Computed values

crystal & case & method & remark & shear domain-wall width w from the Frenkel-Kontorova (FK) model [nm] \\
\hline
R-type (parallel) bilayer InSe sliding from the AbbA BccB state to the AbbA CaaC state & under 8 GPa of vertical compressive stress, atomic planes lettered upward, capitals mark anions & rev-vdW-DF2 & the same calculation in r2SCAN+rVV10 missed its lab check; sensitive to the choice of valence shells & 1.40 \\
an antiparallel bilayer of PtS2 sliding from AbC AcB to AbC BaC stacking & under a vertical pressure of 4 GPa, sites lettered from the bottom, anions in capitals & rev-vdW-DF2 & the same calculation in r2SCAN+rVV10 missed its lab check; sensitive to the choice of valence shells & 1.97 \\
parallel MoS2 bilayer whose stacking order changes from AbA BcB to AbA CaC as one layer slides over the other & under +1% biaxial strain, stacking listed bottom to top, anions in uppercase & optB86b-vdW & the same calculation in r2SCAN+rVV10 missed its lab check; sensitive to the choice of valence shells & 3.78 \\
parallel-aligned BN homobilayer undergoing in-plane interlayer translation from Ab Bc to Ab Ca registry & under -4% biaxial strain, stacking listed bottom to top, anions in uppercase & rev-vdW-DF2 & the same calculation in r2SCAN+rVV10 missed its lab check; sensitive to the choice of valence shells & 7.33 \\
bilayer α-In2Se3 (tetrahedral sides facing each other) sliding from AcBbA BcCaB to AcBbA CaAbC stacking & under -4% biaxial strain, stacking listed bottom to top, anions in uppercase & DFT-LDA & the same calculation in r2SCAN+rVV10 missed its lab check; a layer's own planes slip at some shifts, so it may keep its form only by symmetry & 3.78 \\
parallel WSe2 bilayer whose stacking order changes from AbA BcB to AbA CaC as one layer slides over the other & under -1% biaxial strain, stacking listed bottom to top, anions in uppercase & rev-vdW-DF2 & the same calculation in r2SCAN+rVV10 missed its lab check; sensitive to the choice of valence shells & 4.26 \\